Computed values

Mn3Ru3ZnP4 [P-6m2], As substituting for P (9-fold site), 1 in 12; DFT (PBEsol); N(E) within ~0.4 eV of E_F 0.680 states/eV per atom; spin polarization near E_F -5.74 %; net magnetic moment of the simulation cell (spin only) 13.1 μ_B; maximum atom-resolved spin moment 1.528 μ_B
Sr4NiPt11Ga16 [I4mm]; GAM; N(E) within ~0.4 eV of E_F 0.409 states/eV per atom
Ba3Sb2P [P-62m]; DFT (PBEsol); arithmetic mean of the Voigt and Reuss shear moduli 15.86 GPa; modulus of elasticity (Hill average) 41.15 GPa; c11 51.28 GPa; c12 27.36 GPa
SrSn2Se3 [Pmc21], (010) surface plane, 11.0 Å slab; MS1; calculated lowest direct bandgap 1.314 eV
MgBeSi2P4 [I-4], Sb replacing Si (Sb_Si) (site 2 of 2), 1-in-10 replacement; LAK (remark: doubtful: it includes the strain energy of another functional's geometry); substitution energy E_sub 2.1 eV
Ti2Ga3 [P4/m], (110) surface, 4.4 Å film; r2SCAN+SOC; N(E) within ~0.2 eV of E_F 1.109 states/eV per atom
Sr2SnGe2 [P4/mbm], neutral interstitial Sr (Sr_i), 30 atoms/cell; r2SCAN+SOC (remark: doubtful: the cell's symmetry or starting geometry may have kept it from a lower structure); N(E) within ~0.4 eV of E_F 0.358 states/eV per atom
WSSe [Pnnm], sheet, 2 layers; rev-vdW-DF2 (remark: doubtful); conduction-band effective mass 0.75 mₑ
CrTiCN [P-1], neutral C-on-N antisite, 32-atom cell; r2SCAN meta-GGA (remark: doubtful: the result may owe much to the strain of another method's geometry); N(E) within ~0.4 eV of E_F 0.256 states/eV per atom; spin polarization near E_F -5.00 %; net magnetic moment of the simulation cell (spin only) 0.303 μ_B
Ba3Ti4O9 [R-3m], neutral Ba vacancy (V_Ba) (9-fold site), 32 atoms/cell; WC; N(E) within ~0.4 eV of E_F 0.408 states/eV per atom; spin polarization near E_F 29.92 %; net magnetic moment of the simulation cell (spin only) 3.961 μ_B; maximum atom-resolved spin moment 0.767 μ_B
VHf3TaS10 [P3m1], neutral interstitial Hf (Hf_i), 45-atom supercell, elemental reference states; rVV10; formation enthalpy -1.1 eV
orthorhombic CaMoO3, Sb replacing Mo (Sb_Mo), 1-in-8 replacement; HSE06 hybrid DFT (remark: doubtful: the cells may differ in a second way, such as a distortion that only some of them made, so their differences needn't come from the stated change); N(E) within ~0.4 eV of E_F 0.177 states/eV per atom